Simulation summary

Crystal & Space group & Method & Result \\
\hline
K$_{2}$CuSbCl$_{6}$ & Fm$\bar{3}$m, #225 & r²SCAN+rVV10 & effective hole mass m$_{h}$* along the direction of largest mass 0.42 m0; vertical energy spacing from the valence band edge to the next band below 0.71 eV; closest approach in energy of the next band to the lowest conduction band in the vicinity of the CBM 1.99 eV; minimum energy spacing between the highest and second-highest valence bands near the band edge 0.60 eV; m*$_{max}$ (electrons and holes, all directions) 0.42 m0; DOS effective mass (electron or hole, whichever is larger) 1.10 m0 \\
Pb$_{3}$Se$_{2}$Br$_{2}$ & R$\bar{3}$m, #166 & r2SCAN & effective hole mass m$_{h}$* along the direction of largest mass 1.31 m0; vertical energy spacing from the valence band edge to the next band below 0.94 eV; closest approach in energy of the next band to the lowest conduction band in the vicinity of the CBM 1.01 eV; minimum energy spacing between the highest and second-highest valence bands near the band edge 0.64 eV; average effective mass of the heavier carrier (r2SCAN) 0.48 m0 \\
LiSrAs & Pnma, #62 & r²SCAN+rVV10 & effective hole mass m$_{h}$* along the direction of largest mass 0.97 m0; vertical energy spacing from the valence band edge to the next band below 0.11 eV; closest approach in energy of the next band to the lowest conduction band in the vicinity of the CBM 0.39 eV; minimum energy spacing between the highest and second-highest valence bands near the band edge 0.05 eV; average effective mass of the heavier carrier 0.49 m0 \\
half-Heusler TaFeSb & - & r2SCAN & effective hole mass m$_{h}$* along the direction of largest mass 0.99 m0; vertical energy spacing from the valence band edge to the next band below 0.00 eV; closest approach in energy of the next band to the lowest conduction band in the vicinity of the CBM 0.27 eV; minimum energy spacing between the highest and second-highest valence bands near the band edge 0.00 eV \\